Simulation summary

## Zr4MoIr3 [I4/mmm]
PET-OMat-S (machine-learned potential) results
lowest optical phonon at the zone centre (negative if imaginary): 75.08 cm⁻¹

## orthorhombic B6NP5 [#25]
PBEsol results
volume: 10.6 Å³/atom

## triclinic Nb2O5 [#2]
LDA results
remark: doubtful
hole mass (harmonic mean over directions): 3.008 m_e

## C14H12Cl6Si2 [P-1], at 0.5 GPa
HSE06+D3 results
calculated band gap: 5.17 eV

## Mg3In2O6 [R3m]
PBEsol results
remark: doubtful
hole mass (harmonic mean over directions): 2.502 m_e

## tetragonal Hf5Fe4Cu [#123]
HSEsol results
density of states within about 0.2 eV of the Fermi level: 0.262 states/eV per atom

## tetragonal Sr2AgBi [#123], initially P4/mmm, polymorph 2
N12 results
volume: 31.9 Å³/atom

## tetragonal Mg3RuAu2 [#123]
PBEsol results
density of states within about 0.2 eV of the Fermi level: 0.559 states/eV per atom

## monoclinic HfSTe [#10]
HSE06 results
calculated band gap: 0.00 eV

## rhombohedral AsSb2Te4 [#166]
r²SCAN+rVV10 results
lattice constant a: 4.347 Å
lattice constant c: 38.88 Å
density: 6.490 g/cm³
mean distance to the nearest neighbour: 2.987 Å

## trigonal BaCr2GaO8 [#147], magnetic ordering: ferromagnetic
r2SCAN results
formation energy: -2.16 eV/atom

## tetragonal LiHg2GaTe4 [#82]
r2SCAN results
elastic constant C33: 46.48 GPa
elastic constant C44: 18.30 GPa
Poisson's ratio (Hill average): 0.317
longitudinal speed of sound in a polycrystal: 2.910 km/s
transverse speed of sound in a polycrystal: 1.506 km/s
elastic Debye temperature: 157.3 K

## orthorhombic ordered SnSe0.5Te0.5 [#31], uniaxially strained by +2.4% along [100], zero transverse strain
r2SCAN results
hole mass (harmonic mean over directions): 0.229 m_e

## cubic BaZrIrAl [#216]
WC results
lowest optical phonon at the zone centre (negative if imaginary): 92.89 cm⁻¹

## rhombohedral ordered K0.5Li0.5NbS3 [#146], +3% biaxial strain in (10-10), no Poisson relaxation
r2SCAN results
energy relative to the unstrained cell: 7.460 meV/atom
mean in-plane stress, positive in tension: 1.508 GPa

## cubic SiN2 [#205], -2.4% uniaxial strain parallel to [001]
HSE06 results
calculated band gap: 6.97 eV

## tetragonal V6MoFe [#123], biaxial ε∥ = +1.6%, (001) plane
PBEsol results
density of states within about 0.2 eV of the Fermi level: 1.007 states/eV per atom
energy relative to the unstrained cell: 7.520 meV/atom
mean in-plane stress, positive in tension: 5.824 GPa

## monoclinic C2H5O3Re [#14], pressurized to 4.5 GPa
SG4 results
remark: doubtful
hole mass (harmonic mean over directions): 3.664 m_e

## tetragonal InVO4 [#88]
WC results
calculated smallest direct gap: 1.756 eV

## Hf2N2Se [P63/mmc], +1.6% biaxial strain in the (0001) plane
mBJ results
calculated band gap: 1.50 eV

## orthorhombic ZrTaHf6 [#38]
OFR2 results
density of states within about 0.2 eV of the Fermi level: 0.938 states/eV per atom

## orthorhombic ordered K0.5Na0.5NbSe3 [#35]
MACE-MPA-0 (machine-learned potential) results
bulk modulus: 24 GPa

## orthorhombic Hf3Zr2TiPd6 [#35]
PET-MAD-S 1.6 (machine-learned potential) results
formation energy: -0.59 eV/atom

## rhombohedral Pb4GeS2Se3 [#166], biaxial ε∥ = -0.5%, (11-20) plane
SevenNet-l3i5 (machine-learned potential) results
volume: 27.3 Å³/atom

## orthorhombic Ta3Pd [#63]
PET-OMat-S (machine-learned potential) results
shear modulus (Hill average): 50.25 GPa
Young's modulus (Hill average): 138.6 GPa
Poisson's ratio (Hill average): 0.379
longitudinal speed of sound in a polycrystal: 4.088 km/s
transverse speed of sound in a polycrystal: 1.805 km/s
elastic Debye temperature: 233.7 K

## InAl5PAs5 [Pmm2]
PBEsol results
volume: 23.3 Å³/atom

## tetragonal PbHg3Te4 [#121]
r2SCAN results
remark: without LO-TO splitting
highest zone-center phonon: 125 cm-1

## tetragonal PdTl6 [#123], lattice parameters set to PdIn6 values
r2SCAN results
mean distance to the nearest neighbour: 2.920 Å
mean distance from the Tl site to its first shell of neighbours: 3.201 Å

## triclinic ordered Al0.5Ga1.5Sn2O7 [#1]
PBEsol results
volume: 13.5 Å³/atom

## InGaAl3Sb5 [Cm], -0.8% biaxial strain in the (001) plane
PET-OMat-S+D3(BJ) (machine-learned potential) results
volume: 29.9 Å³/atom

## SrInAgSSe2 [Cmcm]
evGW@r²SCAN results
calculated band gap: 1.11 eV

## tetragonal Cs2CAs2 [#139]
HSE06 results
onset of strong absorption (10 per μm): 2.314 eV
reflectance at 589 nm: 20.52 %
refractive index at 589 nm: 2.656
extinction coefficient at 589 nm: 0.013
refractive index at 193 nm: 1.331
extinction coefficient at 193 nm: 0.935